Calculations on AgScSnS4 (space group Imma) (at 600 K) with r2SCAN meta-GGA yield a lattice thermal conductivity within one 100 nm grain (a) of 1.0 W/(m K), a lattice thermal conductivity within one 100 nm grain (b) of 0.93 W/(m K) and a lattice thermal conductivity within one 100 nm grain (c) of 0.82 W/(m K). With r2SCAN meta-GGA, we obtain for Ag6GeO4(SO4) (space group I41/amd) (at 300 K) a lattice thermal conductivity within one 100 nm grain (a) of 0.92 W/(m K), a lattice thermal conductivity within one 100 nm grain (b) of 0.92 W/(m K) and a lattice thermal conductivity within one 100 nm grain (c) of 1.0 W/(m K). With r²SCAN+rVV10, we obtain for Cr1 S8 W3 (space group P-6m2) (T = 300 K) (remark: metallic, and in good metals electrons carry most of the heat; the lattice part leaves out scattering by electrons, so may be too high) a lattice thermal conductivity within one 100 nm grain (a) of 43 W/(m K), a lattice thermal conductivity within one 100 nm grain (b) of 43 W/(m K) and a lattice thermal conductivity within one 100 nm grain (c) of 0.40 W/(m K). Calculations on dissakisite-(La) (CaLaMgAl2Si3O12(OH)) (T = 600 K) with r2SCAN meta-GGA yield a lattice thermal conductivity within one 100 nm grain (a) of 1.9 W/(m K), a lattice thermal conductivity within one 100 nm grain (b) of 2.5 W/(m K) and a lattice thermal conductivity within one 100 nm grain (c) of 1.9 W/(m K). With r²SCAN+U, we obtain for CoPdPt2O6 (space group Cmmm) (at 300 K) a lattice thermal conductivity within one 100 nm grain (a) of 10 W/(m K), a lattice thermal conductivity within one 100 nm grain (b) of 9.2 W/(m K) and a lattice thermal conductivity within one 100 nm grain (c) of 20 W/(m K). Calculations on B6 Cr1 O18 Sc1 Sr6 (space group R-3) (T = 300 K) with r²SCAN+U yield a lattice thermal conductivity within one 100 nm grain (a) of 1.9 W/(m K), a lattice thermal conductivity within one 100 nm grain (b) of 1.9 W/(m K) and a lattice thermal conductivity within one 100 nm grain (c) of 2.5 W/(m K). Calculations on Cu2 Hg1 S2 Se2 Si1 (space group Fmm2) (T = 300 K) with r2SCAN meta-GGA yield a lattice thermal conductivity within one 100 nm grain (a) of 0.95 W/(m K), a lattice thermal conductivity within one 100 nm grain (b) of 1.0 W/(m K) and a lattice thermal conductivity within one 100 nm grain (c) of 0.62 W/(m K). With r2SCAN meta-GGA, we obtain for O6 Sr1 Te1 Ti1 (space group P312) (T = 600 K) a lattice thermal conductivity within one 100 nm grain (a) of 2.9 W/(m K), a lattice thermal conductivity within one 100 nm grain (b) of 2.9 W/(m K) and a lattice thermal conductivity within one 100 nm grain (c) of 1.6 W/(m K). With r2SCAN meta-GGA, we obtain for Mn1 Na1 P1 (space group P4/nmm) (T = 300 K) a lattice thermal conductivity within one 100 nm grain (a) of 5.3 W/(m K), a lattice thermal conductivity within one 100 nm grain (b) of 5.3 W/(m K) and a lattice thermal conductivity within one 100 nm grain (c) of 1.9 W/(m K). With r2SCAN meta-GGA, we obtain for S3 Y2 (space group Pnma) (T = 300 K) a lattice thermal conductivity within one 100 nm grain (a) of 2.3 W/(m K), a lattice thermal conductivity within one 100 nm grain (b) of 3.7 W/(m K) and a lattice thermal conductivity within one 100 nm grain (c) of 2.3 W/(m K). Calculations on Ca1 Mn3 O13 P3 (space group P2_1/m) (T = 300 K) with r²SCAN+U yield a lattice thermal conductivity within one 100 nm grain (a) of 1.1 W/(m K), a lattice thermal conductivity within one 100 nm grain (b) of 3.0 W/(m K) and a lattice thermal conductivity within one 100 nm grain (c) of 1.4 W/(m K). With r2SCAN meta-GGA, we obtain for Ba4InTaO8 (space group Cmmm) (at 600 K) a lattice thermal conductivity within one 100 nm grain (a) of 1.7 W/(m K), a lattice thermal conductivity within one 100 nm grain (b) of 1.3 W/(m K) and a lattice thermal conductivity within one 100 nm grain (c) of 1.6 W/(m K).